Calculations on the gas-phase dissociation InH(NMe2) → In(NMe2) + H with r2SCAN-D4//ωB97X-D3(BJ) (remark: not checked against measurements) yield a BDE at 0 K of 1.19 eV.
Calculations on the gas-phase dissociation GeMe2Et → GeMe2 + C2H5 with CCSD(T)//ωB97X-D3(BJ) (remark: not checked against measurements; a structure keeps a stray imaginary mode) yield a BDE at 0 K of 1.92 eV.
With PBE0-D3(BJ)//ωB97X-D3(BJ), we obtain for the gas-phase dissociation c-C3F6O → C2F3O (SMILES F[C]1OC1(F)F) + CF3 (parent molecule: hexafluoropropylene oxide) (remark: not checked against measurements) a BDE at 0 K of 3.99 eV.
With ωB97M-V//ωB97X-D3(BJ), we obtain for the gas-phase dissociation VO(NH2)2 → V(NH2)2 + O (remark: not checked against measurements; unsure, as CCSD(T) disagrees) a BDE at 0 K of 6.38 eV.
With CCSD(T)//ωB97X-D3(BJ), we obtain for the gas-phase dissociation AlMe2(O2CH) → AlMe2 + O2CH (remark: not checked against measurements) a BDE at 0 K of 6.18 eV.
With B2GP-PLYP-D3(BJ)//ωB97X-D3(BJ), we obtain for the gas-phase dissociation SnCl2(NH2)2 → SnCl(NH2)2 + Cl (remark: not checked against measurements) a BDE at 0 K of 3.72 eV.
Calculations on the gas-phase dissociation InH2(NH3) → InH2 + NH3 with ωB97M-V//ωB97X-D3(BJ) (remark: not checked against measurements) yield a BDE at 0 K of 0.58 eV.
With PBE0-D3(BJ)//ωB97X-D3(BJ), we obtain for gas-phase SiHClI fragmenting into SiClI and atomic hydrogen (remark: not checked against measurements) a BDE at 0 K of 2.11 eV.
Calculations on cleavage of the Co(O2CH)–O2CH bond in gas-phase Co(O2CH)2 with PBE0-D3(BJ)//ωB97X-D3(BJ) (remark: not checked against measurements) yield a BDE at 0 K of 4.73 eV.
With B2GP-PLYP-D3(BJ)//ωB97X-D3(BJ), we obtain for the gas-phase dissociation C6HF5 → C6HF4 (SMILES Fc1[c]cc(F)c(F)c1F) + F (parent molecule: pentafluorobenzene) (remark: not checked against measurements) a BDE at 0 K of 5.28 eV.
With r2SCAN-D4//ωB97X-D3(BJ), we obtain for the gas-phase dissociation 4-ClC6H4NH2 → C6H5ClN (SMILES [NH]c1ccc(Cl)cc1) + H (parent molecule: 4-chloroaniline) (remark: not checked against measurements) a BDE at 0 K of 3.67 eV.
With CCSD(T)//ωB97X-D3(BJ), we obtain for the gas-phase dissociation CH2=CMeCOOMe → CH3OCO + CH3CCH2 (parent molecule: methyl methacrylate) (remark: not checked against measurements) a BDE at 0 K of 4.39 eV.